First-principles data

[PET-OMat-S (machine-learned potential)] RhNi2Cu2 (I4/mmm): lowest optical-branch frequency at the BZ center (negative for an imaginary mode) = 99.67 1/cm